DFT results

Compound; Theory; Result
Cmcm SrSn(010) on P63/mmc MoSe2(0001); r2SCAN+rVV10; "shortest interatomic distance across the interface 3.11 angstrom; interfacial dipole -2.38 eV"
AlInAs2(100) [P-4m2] [zincblende (110)] covered by BaSiO3(001) [P212121]; r2SCAN+rVV10 with HSE06 band edges; "band offset VBM(BaSiO3) − VBM(AlInAs2) -2.98 eV; band offset CBM(BaSiO3) − CBM(AlInAs2) 2.08 eV"